* V12Al3C8 in P63/mcm: r²SCAN average energy of the filled V d states -2.98 eV
* TiVGeC in P63mc: r²SCAN average energy of the filled V d states -2.62 eV